Computed values

amorphous Ga-Zn mixed oxide with a molar Ga-to-Zn ratio of 2:1, O atom (bonded to 2 Ga and 1 Zn; 2.90 Å from the defect) at an O vacancy with one H 2.8 Å away (charge -1; as H on metal; the missing O was bonded to 2 Ga and 1 Zn; the metals nearest to the vacant site are Ga at 1.5 Å, Ga at 1.5 Å, Zn at 2.6 Å, Ga at 3.5 Å and Zn at 3.5 Å) by r²SCAN (remark: not checked against measurements; a learned potential made the glass; metals trap two of the electrons; without the cell's charged background, about 0.2 eV higher per unit of positive charge; with the core hole its sign may differ) → initial-state O 1s binding-energy shift (relative to its element's mean in the defect-free film) -0.38 eV, initial-state O 1s binding-energy shift (relative to the same atom without the defect) -0.40 eV
amorphous In-Zn mixed oxide with a molar In-to-Zn ratio of 2:1, O atom (neighbours In at 2.07 Å (which has 5 O), In at 2.08 Å (6 O), In at 2.14 Å (6 O), Zn at 2.20 Å (5 O)), defect-free, quenched sample 8 by r²SCAN (remark: not checked against measurements; a learned potential made the glass) → initial-state O 1s binding-energy shift (relative to its element's mean in the defect-free film) -0.61 eV
amorphous In-Zn mixed oxide with a molar In-to-Zn ratio of 1:1, O atom (bonded to 1 In and 3 Zn; 2.78 Å from the defect) at an O vacancy with one H 4.6 Å away (charge -1; as H on metal; the missing O was bonded to 3 In and 1 Zn; the metals nearest to the vacant site are In at 1.7 Å, In at 2.3 Å, In at 2.5 Å, In at 2.5 Å and Zn at 3.5 Å) by r²SCAN (remark: not checked against measurements; a learned potential made the glass; it may ionize in a larger cell; metals trap two of the electrons, and in HSE06 such forms are almost never as stable as charge +1; without the cell's charged background, about 0.2 eV higher per unit of positive charge; with the core hole its sign may differ) → initial-state O 1s binding-energy shift (relative to its element's mean in the defect-free film) -0.51 eV, initial-state O 1s binding-energy shift (relative to the same atom without the defect) -0.30 eV
amorphous Ga-Zn mixed oxide with a molar Ga-to-Zn ratio of 5:1, O atom (bonded to 2 Ga and 1 Zn; 2.46 Å from the defect) at interstitial H (charge -1; as H on metal; nearest metals Ga at 1.5 Å, Zn at 2.1 Å, Ga at 2.5 Å, Ga at 2.8 Å and Ga at 2.9 Å) by r²SCAN (remark: not checked against measurements; a learned potential made the glass; usually not the lowest form at this charge; without the cell's charged background, about 0.2 eV higher per unit of positive charge; with the core hole its sign may differ) → initial-state O 1s binding-energy shift (relative to its element's mean in the defect-free film) -0.36 eV, initial-state O 1s binding-energy shift (relative to the same atom without the defect) 0.04 eV
a-InGaZnO (In:Ga:Zn = 10:1:1), O atom (bonded to 3 In and 1 Zn; 3.21 Å from the defect) at an O vacancy (charge 0; the missing O was bonded to 3 In and 1 Zn; nearest metals In at 2.1 Å, In at 2.1 Å, Zn at 2.6 Å, In at 2.9 Å and Zn at 3.7 Å) by r²SCAN (remark: not checked against measurements; a learned potential made the glass; with the core hole its sign may differ) → initial-state O 1s binding-energy shift (relative to its element's mean in the defect-free film) 0.45 eV, initial-state O 1s binding-energy shift (relative to the same atom without the defect) 0.25 eV
amorphous In-Zn mixed oxide with a molar In-to-Zn ratio of 5:1, O atom (bonded to 3 In; 3.79 Å from the defect) at an O vacancy with one H 3.7 Å away (charge -1; as H on metal; the missing O was bonded to 3 In; the metals nearest to the vacant site are In at 1.9 Å, In at 2.0 Å, In at 2.4 Å, In at 2.7 Å and Zn at 4.0 Å) by r²SCAN (remark: not checked against measurements; a learned potential made the glass; the structure isn't a minimum in HSE06; it may ionize in a larger cell; metals trap two of the electrons, and in HSE06 such forms are almost never as stable as charge +1; without the cell's charged background, about 0.2 eV higher per unit of positive charge; with the core hole its sign may differ) → initial-state O 1s binding-energy shift (relative to its element's mean in the defect-free film) -0.56 eV, initial-state O 1s binding-energy shift (relative to the same atom without the defect) -0.19 eV
amorphous In-Ga mixed oxide with a molar In-to-Ga ratio of 3:1, O atom (bonded to 3 In; 3.79 Å from the defect) at an O vacancy (charge 0; the missing O was bonded to 4 In; nearest metals In at 1.8 Å, In at 2.0 Å, In at 2.4 Å, In at 2.6 Å and In at 3.3 Å) by r²SCAN (remark: not checked against measurements; a learned potential made the glass; it may ionize in a larger cell; with the core hole its sign may differ) → initial-state O 1s binding-energy shift (relative to its element's mean in the defect-free film) -0.23 eV, initial-state O 1s binding-energy shift (relative to the same atom without the defect) -0.06 eV
amorphous Ga-Zn oxide (Ga:Zn = 1:5), O atom (neighbours Ga at 1.85 Å (which has 4 O), Zn at 1.91 Å (4 O), Zn at 2.04 Å (4 O), Zn at 2.09 Å (4 O)), defect-free, quenched sample 5 by r²SCAN (remark: not checked against measurements; a learned potential made the glass) → initial-state O 1s binding-energy shift (relative to its element's mean in the defect-free film) 0.32 eV
amorphous Ga-Zn mixed oxide with a molar Ga-to-Zn ratio of 1:1, O atom (bonded to 2 Ga and 1 Zn; 3.62 Å from the defect) at interstitial H (charge -1; as H on metal; nearest metals Zn at 1.6 Å, Zn at 1.8 Å, Ga at 3.1 Å, Ga at 3.2 Å and Zn at 3.3 Å) by r²SCAN (remark: not checked against measurements; a learned potential made the glass; usually not the lowest form at this charge; without the cell's charged background, about 0.2 eV higher per unit of positive charge; with the core hole its sign may differ) → initial-state O 1s binding-energy shift (relative to its element's mean in the defect-free film) 0.01 eV, initial-state O 1s binding-energy shift (relative to the same atom without the defect) 0.15 eV
amorphous In-Ga-Zn oxide (In:Ga:Zn = 1:1:4), O atom (neighbours Zn at 1.88 Å (which has 3 O), Zn at 1.99 Å (4 O), In at 2.22 Å (5 O), In at 2.39 Å (6 O); 2.98 Å from the defect) at an O vacancy (charge +2; the missing O was bonded to 1 Ga and 2 Zn; nearest metals Zn at 2.1 Å, Zn at 2.3 Å, Ga at 2.9 Å, Zn at 3.1 Å and Zn at 3.2 Å) by r²SCAN (remark: not checked against measurements; a learned potential made the glass; without the cell's charged background, about 0.2 eV higher per unit of positive charge; with the core hole its sign may differ) → initial-state O 1s binding-energy shift (relative to its element's mean in the defect-free film) 0.52 eV, initial-state O 1s binding-energy shift (relative to the same atom without the defect) 0.46 eV
a-InGaZnO (In:Ga:Zn = 3:2:1), O atom (bonded to 1 In, 1 Ga and 2 Zn; 2.67 Å from the defect) at interstitial H (charge -1; as H on metal; nearest metals Ga at 1.6 Å, In at 2.3 Å, Zn at 2.7 Å, In at 2.8 Å and In at 3.3 Å) by r²SCAN (remark: not checked against measurements; a learned potential made the glass; usually not the lowest form at this charge; without the cell's charged background, about 0.2 eV higher per unit of positive charge; with the core hole its sign may differ) → initial-state O 1s binding-energy shift (relative to its element's mean in the defect-free film) 0.13 eV, initial-state O 1s binding-energy shift (relative to the same atom without the defect) -0.09 eV
a-InGaZnO (In:Ga:Zn = 1:3:2), O atom (bonded to 2 Ga and 1 Zn; to 1 In, 2 Ga and 1 Zn without the defect; 3.66 Å from the defect) at an O vacancy holding one H (charge -1; as H on metal; the missing O was bonded to 2 In, 1 Ga and 1 Zn; nearest metals Ga at 2.1 Å, In at 2.2 Å, Zn at 2.2 Å, In at 2.4 Å and Zn at 3.2 Å) by r²SCAN (remark: not checked against measurements; a learned potential made the glass; it may ionize in a larger cell; metals trap two of the electrons, and in HSE06 such forms are almost never as stable as charge +1; without the cell's charged background, about 0.2 eV higher per unit of positive charge; with the core hole its sign may differ) → initial-state O 1s binding-energy shift (relative to its element's mean in the defect-free film) -0.42 eV, initial-state O 1s binding-energy shift (relative to the same atom without the defect) -0.38 eV
amorphous In-Ga-Zn oxide (In:Ga:Zn = 4:2:3), O atom (bonded to 1 In, 1 Ga and 1 Zn; 3.28 Å from the defect) at an O vacancy holding one H (charge -1; as H on metal; the missing O was bonded to 1 In, 1 Ga and 2 Zn; nearest metals Ga at 1.7 Å, Zn at 1.9 Å, Zn at 1.9 Å, In at 2.6 Å and Ga at 3.2 Å) by r²SCAN (remark: not checked against measurements; a learned potential made the glass; metals trap two of the electrons, and in HSE06 such forms are almost never as stable as charge +1; without the cell's charged background, about 0.2 eV higher per unit of positive charge; with the core hole its sign may differ) → initial-state O 1s binding-energy shift (relative to its element's mean in the defect-free film) -0.28 eV, initial-state O 1s binding-energy shift (relative to the same atom without the defect) 0.22 eV
amorphous In-Ga mixed oxide with a molar In-to-Ga ratio of 1:2, O atom (bonded to 1 In and 2 Ga; to 2 In and 1 Ga without the defect; 2.49 Å from the defect) at an O vacancy (charge +2; the missing O was bonded to 3 Ga; nearest metals Ga at 2.2 Å, Ga at 2.6 Å, Ga at 2.6 Å, Ga at 3.1 Å and Ga at 3.2 Å) by r²SCAN (remark: not checked against measurements; a learned potential made the glass; includes a lasting rearrangement of the glass; without the cell's charged background, about 0.2 eV higher per unit of positive charge; with the core hole its sign may differ) → initial-state O 1s binding-energy shift (relative to its element's mean in the defect-free film) -0.23 eV, initial-state O 1s binding-energy shift (relative to the same atom without the defect) -0.22 eV
a-InGaZnO (In:Ga:Zn = 2:1:3), O atom (bonded to 2 In and 1 Zn; 3.60 Å from the defect) at interstitial H (charge +1; as a hydroxyl; nearest metals In at 2.5 Å, In at 2.7 Å, In at 2.8 Å, Zn at 2.9 Å and Zn at 3.1 Å) by r²SCAN (remark: not checked against measurements; a learned potential made the glass; without the cell's charged background, about 0.2 eV higher per unit of positive charge; with the core hole its sign may differ) → initial-state O 1s binding-energy shift (relative to its element's mean in the defect-free film) -0.44 eV, initial-state O 1s binding-energy shift (relative to the same atom without the defect) 0.10 eV
glassy Ga$_{2}$O$_{3}$, O atom (bonded to 4 Ga; 3.41 Å from the defect) at interstitial H (charge -1; as a hydroxyl; nearest metals Ga at 2.4 Å, Ga at 2.6 Å, Ga at 2.8 Å, Ga at 2.8 Å and Ga at 2.9 Å) by r²SCAN (remark: not checked against measurements; a learned potential made the glass; metals trap two of the electrons; without the cell's charged background, about 0.2 eV higher per unit of positive charge; with the core hole its sign may differ) → initial-state O 1s binding-energy shift (relative to its element's mean in the defect-free film) 0.28 eV, initial-state O 1s binding-energy shift (relative to the same atom without the defect) -0.02 eV
amorphous In-Ga-Zn oxide (In:Ga:Zn = 3:1:1), O atom (neighbours Ga at 1.90 Å (which has 4 O), In at 2.08 Å (5 O), In at 2.19 Å (6 O); 2.47 Å from the defect) at interstitial H (charge -1; as H on metal; nearest metals Zn at 1.6 Å, Ga at 1.8 Å, In at 3.1 Å, In at 3.3 Å and In at 3.3 Å) by r²SCAN (remark: not checked against measurements; a learned potential made the glass; usually not the lowest form at this charge; without the cell's charged background, about 0.2 eV higher per unit of positive charge; with the core hole its sign may differ) → initial-state O 1s binding-energy shift (relative to its element's mean in the defect-free film) -0.57 eV, initial-state O 1s binding-energy shift (relative to the same atom without the defect) -0.58 eV
a-InGaZnO (In:Ga:Zn = 3:1:2), O atom (bonded to 3 In and 1 Ga; 3.79 Å from the defect) at two interstitial H from a split H2 (charge 0; as one H on metal and a hydroxyl; the metals nearest to either H are Zn at 1.6 Å, Zn at 1.9 Å, Ga at 2.3 Å, Zn at 2.5 Å and In at 2.7 Å) by r²SCAN (remark: not checked against measurements; a learned potential made the glass; includes a lasting rearrangement of the glass; with the core hole its sign may differ) → initial-state O 1s binding-energy shift (relative to its element's mean in the defect-free film) 0.90 eV, initial-state O 1s binding-energy shift (relative to the same atom without the defect) 0.20 eV
a-InGaZnO (In:Ga:Zn = 1:4:1), O atom (bonded to 3 Ga; 2.96 Å from the defect) at interstitial H (charge +1; as a hydroxyl; nearest metals Ga at 2.4 Å, In at 2.7 Å, Ga at 3.0 Å, Zn at 3.1 Å and Ga at 3.4 Å) by r²SCAN (remark: not checked against measurements; a learned potential made the glass; without the cell's charged background, about 0.2 eV higher per unit of positive charge; with the core hole its sign may differ) → initial-state O 1s binding-energy shift (relative to its element's mean in the defect-free film) -0.17 eV, initial-state O 1s binding-energy shift (relative to the same atom without the defect) 0.15 eV
amorphous In-Zn oxide (In:Zn = 1:2), O atom (bonded to 2 In and 1 Zn; 3.60 Å from the defect) at interstitial H (charge -1; as a hydroxyl; nearest metals Zn at 2.5 Å, In at 2.8 Å, Zn at 2.9 Å, Zn at 3.1 Å and In at 3.1 Å) by r²SCAN (remark: not checked against measurements; a learned potential made the glass; it may ionize in a larger cell; metals trap two of the electrons, and in HSE06 such forms are almost never as stable as charge +1; without the cell's charged background, about 0.2 eV higher per unit of positive charge; with the core hole its sign may differ) → initial-state O 1s binding-energy shift (relative to its element's mean in the defect-free film) 0.10 eV, initial-state O 1s binding-energy shift (relative to the same atom without the defect) -0.24 eV
amorphous In-Ga mixed oxide with a molar In-to-Ga ratio of 1:1, O atom (bonded to 1 In and 2 Ga; to 2 In and 1 Ga without the defect; 3.98 Å from the defect) at interstitial H (charge -1; as a hydroxyl; nearest metals Ga at 2.4 Å, In at 2.7 Å, In at 2.8 Å, Ga at 3.0 Å and Ga at 3.1 Å) by r²SCAN (remark: not checked against measurements; a learned potential made the glass; it may ionize in a larger cell; metals trap two of the electrons, and in HSE06 such forms are almost never as stable as charge +1; without the cell's charged background, about 0.2 eV higher per unit of positive charge; with the core hole its sign may differ) → initial-state O 1s binding-energy shift (relative to its element's mean in the defect-free film) 0.26 eV, initial-state O 1s binding-energy shift (relative to the same atom without the defect) 0.27 eV
amorphous In-Ga-Zn oxide (In:Ga:Zn = 2:3:1), O atom (bonded to 1 In and 2 Ga; 2.75 Å from the defect) at an O vacancy (charge +2; the missing O was bonded to 2 In and 2 Ga; nearest metals Ga at 2.4 Å, In at 2.5 Å, Ga at 2.6 Å, In at 2.9 Å and In at 3.6 Å) by r²SCAN (remark: not checked against measurements; a learned potential made the glass; without the cell's charged background, about 0.2 eV higher per unit of positive charge; with the core hole its sign may differ) → initial-state O 1s binding-energy shift (relative to its element's mean in the defect-free film) 0.47 eV, initial-state O 1s binding-energy shift (relative to the same atom without the defect) 0.14 eV
amorphous In-Zn mixed oxide with a molar In-to-Zn ratio of 1:5, O atom (bonded to 4 Zn; 3.55 Å from the defect) at an O vacancy (charge +2; the missing O was bonded to 1 In and 3 Zn; nearest metals Zn at 2.4 Å, Zn at 2.5 Å, Zn at 2.7 Å, Zn at 3.1 Å and In at 3.1 Å) by r²SCAN (remark: not checked against measurements; a learned potential made the glass; includes a lasting rearrangement of the glass; without the cell's charged background, about 0.2 eV higher per unit of positive charge; with the core hole its sign may differ) → initial-state O 1s binding-energy shift (relative to its element's mean in the defect-free film) 0.07 eV, initial-state O 1s binding-energy shift (relative to the same atom without the defect) 0.21 eV
a-InGaZnO (In:Ga:Zn = 1:2:1), O atom (bonded to 2 In and 1 Ga; 3.62 Å from the defect) at interstitial H (charge -1; as a hydroxyl; nearest metals Ga at 2.4 Å, Ga at 2.5 Å, In at 3.1 Å, Ga at 3.3 Å and Ga at 3.3 Å) by r²SCAN (remark: not checked against measurements; a learned potential made the glass; metals trap two of the electrons, and in HSE06 such forms are almost never as stable as charge +1; includes a lasting rearrangement of the glass; without the cell's charged background, about 0.2 eV higher per unit of positive charge; with the core hole its sign may differ) → initial-state O 1s binding-energy shift (relative to its element's mean in the defect-free film) -0.27 eV, initial-state O 1s binding-energy shift (relative to the same atom without the defect) -0.16 eV